Computed values

r²SCAN predicts that the barium silver nitride Ba6AgN in R-3, #148 has a barium electric field gradient (Vzz) of -16.6 ×10²¹ V/m², a ηQ(Ba) of 0.17, a magnitude of e²qQ/h at the Ba site of 94.9 MHz, a highest ν_NQR(Ba) of 47.7 MHz, a silver electric field gradient (Vzz) of 0.61 ×10²¹ V/m² and a ηQ(Ag) of 0.00.
HSE06 with spin–orbit coupling gives p-type conduction in lutetium orthoniobate in C2/m, #12 (remark: The holes are so heavy that they may hop rather than move in bands, which the calculation assumes) a thermopower S with 1e+18 carriers/cm³ at 900 K of 896 μV K⁻¹, a thermopower S with 1e+19 carriers/cm³ at 900 K of 698 μV K⁻¹, a thermopower S with 1e+20 carriers/cm³ at 900 K of 499 μV K⁻¹ and a thermopower S with 1e+21 carriers/cm³ at 900 K of 299 μV K⁻¹.
HSE predicts that Ce2H4Se in R-3m has a calculated Eg^dir of 2.78 eV.
r2SCAN+rVV10 and r2SCAN predicts that PdSiSe3 in C2/m, #12 has a hole polaron effective mass of 1.3 m_0.
HSE06 with spin–orbit coupling gives mobile electrons in CaAl2Si2-type BaCd2As2 a thermopower S with 1e+18 carriers/cm³ at 900 K of -491 μV K⁻¹, a thermopower S with 1e+19 carriers/cm³ at 900 K of -303 μV K⁻¹ and a thermopower S with 1e+20 carriers/cm³ at 900 K of -136 μV K⁻¹.
r²SCAN predicts that the Mössbauer signal from 197Au nuclei in intermetallic La6RuIrAu2 in P2_1/c, #14 has a ΔEQ(Au) of -1.09 mm/s, a gold electric field gradient (Vzz) of -9.68 ×10²¹ V/m² and a ηQ(Au) of 0.61.
r2SCAN+rVV10 shifted to the HSE06 gap predicts that C36H38 in P-1 has a η_max of an ideal 0.5 μm thick solar cell (direct transitions only) of 1.4 %.
r2SCAN with spin–orbit coupling gives intermetallic MnCuAl in P4/nmm, #129 an orbital moment μL of Mn for spins parallel to the c axis of 0.016 μB and a Mn orbital moment for magnetization along the a axis of 0.011 μB.
r2SCAN with HSE06 band edges predicts that La on Ba's site in Ba3Zr2O7 in I4/mmm (site 4e at 0 0 0.19, in the growth that favours it most) (remark: further charges may be stable) has a formation energy in the +1 charge state with the Fermi level at the valence band maximum of -3.46 eV.
r²SCAN gives the scandium gold silicide Sc2AuSi2 in P4/mbm, #127 a gold electric field gradient (Vzz) of -4.08 ×10²¹ V/m² and a ηQ(Au) of 0.00.
r2SCAN+rVV10 predicts that ZnSnAs2 in P-4m2 has a F_vib including zero-point energy at 200 K of 3 meV/atom.
r2SCAN with spin–orbit coupling gives the iron iridium germanide Fe6IrGe in P4/mmm, #123 an orbital moment μL of Ir for spins parallel to the c axis of 0.111 μB and an Ir orbital moment for magnetization along the a axis of 0.117 μB.
r2SCAN+rVV10 predicts that the lanthanum osmium chloride La6OsCl11 in C2/m, #12 has a SOC-corrected cohesive energy of 5.05 eV per atom.
r2SCAN with spin–orbit coupling gives intermetallic Co5Pt in Cmmm, #65 a magnetocrystalline anisotropy constant of 0.98 MJ/m³, a magnetic anisotropy energy (MAE) of 0.086 meV per magnetic atom, a magnetocrystalline anisotropy field μ₀H_A of 1.5 T, a κ (magnetic hardness) of 0.68 and a theoretical (BH)_max of 538 kJ/m³.
r²SCAN gives the amorphous TiO2/InAlAs2 interface (remark: a learned potential made the glass; this method failed its lab check) a ρ (insulator) of 3.211 g/cc and an insulator ε∞ of 4.547.
DD-RSH-CAM gives interstitial S in chalcostibite copper antimony disulphide a (+/0) CTL above the VBM of 0.56 eV, a (+/0) CTL below the CBM of 1.22 eV, a (0/2-) CTL above the VBM of 1.24 eV and a (0/2-) CTL below the CBM of 0.54 eV.